First-principles data

When the Ni-Al compound Ni8Al (I4/mmm) is calculated with optPBE-vdW, the computed energy band gap is 0.00 eV.
We ran HSE06 on the (100) surface of BiF3 (Pnma) (13.0 Å film) and found that its computed energy band gap is 5.81 eV.
When a (11-20) slab of AlPSZn (R3m) (9.6 Å thick) is calculated with HISS, the computed energy band gap is 2.87 eV.
We ran HSE06 on the Sr-Au-Al compound Sr3Au2Al7 (R-3m) and found that its computed energy band gap is 0.00 eV.